{"compound": "interstitial O in amorphous In-Ga oxide (In:Ga = 3:1)", "system": "at a site where it rests at charge 0 as a peroxide ion, with O bonded to In at 2.13 Å, In at 2.32 Å, In at 2.38 Å, and O bonded to In at 2.14 Å, In at 2.15 Å", "method": "HSE06", "remark": "a learned potential made the glass; not checked against measurements, and a related check on crystals missed; a single hole may be bound too weakly; one site in one model; includes a lasting rearrangement of the glass", "(0/-) level's depth below the conduction band minimum [eV]": 0.65, "(-/2-) level's depth below the conduction band minimum [eV]": 1.09, "acceptor ionization energy (0/-) [eV]": 1.62, "(-/2-) level relative to the valence band maximum [eV]": 1.18}
{"compound": "Si(110) with a single hydrogen atom chemisorbed on each first-layer silicon atom", "system": "etch step (*Si)(*SiH)2SiH + CF2(g) → (*Si)(*SiH)SiH-CF2-*SiH (CF2 inserting into the Si-Si chain bond), periodic slab with a lateral area of 1.25 nm²", "method": "RPBE//r2SCAN+rVV10", "remark": "r2SCAN+rVV10 missed its lab check on barriers", "ΔE‡ relative to the adsorbed reactants [eV]": 0.58, "ΔETS vs. isolated reactants [eV]": 0.66, "reverse barrier [eV]": 1.45, "Ea,overall (largest value of later-state energy minus earlier-state energy) [eV]": 0.66}
{"compound": "zinc-blende GaP", "space_group": "F-43m", "system": "As_P, neutral charge state", "method": "HSE06", "onsite force constant Φii of the arsenic atom along any direction [eV/Å²]": 13.2}
{"compound": "Ir(CH2CHCH2)2* + O* → Ir(CH2CHCH2)(CH2CHCH)* + OH* step on the (211) surface of Ir", "method": "r2SCAN+rVV10//rev-vdW-DF2", "remark": "this method puts whole depositions too far uphill", "reaction energy for separately adsorbed reactants and products [eV]": -0.21}
{"compound": "amorphous InGaZnO4 of low density (5.53 g/cm³)", "system": "Zn atom (bonded to 5 O; to 4 O without the defect; 3.63 Å from the defect) at interstitial H (charge -1; as H on metal; nearest metals Zn at 1.7 Å, In at 1.9 Å, Ga at 3.1 Å, Ga at 3.4 Å and Zn at 3.4 Å)", "method": "r2SCAN", "remark": "such values missed their lab check; a learned potential made the glass; usually not the lowest form at this charge", "⁶⁷Zn C_Q [MHz]": -25.7, "ηQ": 0.53}
{"compound": "gas-phase oxidative addition Ru(cymene) + HI → RuH(cymene)I", "system": "cymene: p-cymene", "method": "PBE0-D3(BJ)//ωB97X-D3(BJ) (ωB97X-V for some structures)", "remark": "the same calculation in ωB97M-V missed its lab check on transition metals' reaction enthalpies", "enthalpy change from reactants to products at 298 K [kJ/mol]": -279.2}
{"compound": "clean wurtzite ZnO(10-10) surface", "system": "reaction MoO2Cl2 → MoO2Cl* + Cl* (dissociative adsorption), 1.34 nm² slab cell", "method": "r2SCAN+rVV10", "ZPE contribution to the surface reaction barrier Ea, referenced to the adsorbed reactant [eV]": 0.00, "ΔE_ZPE of the TS with respect to the separated reactants [eV]": 0.02, "ZPE(adsorbed state before reaction) − ZPE(separated reactants) [eV]": 0.02, "zero-point energy correction to the reaction energy from the separated reactants to the product [eV]": 0.03}
{"compound": "second intermediate in the aqueous cleavage of the Si-Si bond of SiF-Si at a corner of a ten-atom cage cut from silicon and capped with H, as on a (111) face (a cluster model of silicon) by OH⁻", "system": "3 further explicit waters, etchant at 1 mol/L, associative path; at this point: with the bond broken and a new group on the center", "method": "ωB97M-V/SMD//B3LYP-D4", "IAO atomic charge at the Si centre [e]": 1.11, "IAO partial charge of the leaving silicon atom [e]": -0.28, "Wiberg index of the Si–O bond just formed": 0.79}
{"compound": "the aqueous conversion of [ZnCl2(OH)(H2O)]⁻ (tetrahedral, singlet) to [ZnCl2(OH)]⁻ (trigonal planar, singlet)", "system": "balanced by liquid water", "method": "ωB97M-V/SMD//B3LYP-D4 with no outer waters", "remark": "not checked against measurements", "Gibbs energy change under standard-state conditions at 25 °C [kJ/mol]": 14.4}
{"compound": "amorphous TiO2 surface bearing 4.1 OH groups per nm²", "system": "reaction O-H* + Ru(tmm)(CO)3 → O-Ru(CO)3(tmm·H)* (Ru(tmm)(CO)3 = tricarbonyl(trimethylenemethane)ruthenium) at a full inhibitor layer of butanethiol (bound by BuSH + OH* → C4H9S* + H2O; 2.7 per nm²), less one molecule per cell,, lateral cell area: 1.46 nm²", "method": "r2SCAN+rVV10", "remark": "not checked against measurements; one patch of a glass that a learned potential made", "saddle-point energy relative to the isolated reactants [eV]": 0.50, "transition-state energy relative to the adsorbed state [eV]": 1.12, "change in transition-state energy due to the inhibitor (inhibited − uninhibited, most favorable site on each) [eV]": 0.22, "reaction energy to the adsorbed products, relative to the separated reactants [eV]": -0.90}
{"compound": "gaseous MoO(OMe)", "system": "name: methoxooxomolybdenum", "method": "ωB97X-D3(BJ)", "Hirshfeld charge of the molybdenum atom [e]": 0.60, "Hirshfeld charge on the terminal O atom bonded to the central Mo [e]": -0.40, "net Hirshfeld charge on the methoxide ligand [e]": -0.20, "Hirshfeld spin population on the Mo atom": 2.91, "Hirshfeld spin population ρ_spin of the single-atom O substituent on the central Mo": 0.03, "Hirshfeld ρ_spin(OCH₃)": 0.06}
{"compound": "monoclinic ZrO2(001) on amorphous SiO2", "system": "Si atom (bonded to 4 O at 1.61 to 1.65 Å; 6.7 Å into the amorphous SiO2 from the interface) in a stack", "method": "PBEsol ΔSCF on HSE06 geometries", "remark": "atoms' shifts narrowly missed their lab check; one small model of the interface; the frozen core made Si's shifts 12% too large in test molecules", "Si 2p core-electron binding energy shift (ΔCEBE), with the a-SiO2 interior average set to zero [eV]": 0.08, "initial-state Si 2p core-level shift with respect to the average line position inside the a-SiO2 [eV]": 0.07, "final-state part of the Si 2p CLS (vs. a-SiO2 interior mean) [eV]": 0.01}